Simulation summary

Q: What does r²SCAN give for a near-interfacial O_i defect in the SiO$_2$-on-4H-SiC(1$\bar{1}$00) structure (located 0.1 Å inside the amorphous SiO$_2$ layer from interface 2, coordinated by 1 C + 2 Si at charge +2 and by 2 Si at charge -2) (remark: one site in one model; its rebonding leaves an atom further out short of a bond; its depth differs with its charge; the same calculation in HSE06 missed its lab check)?
A: The E$_t$ − E$_v$ (0/-2), 4H-SiC is 2.21 eV.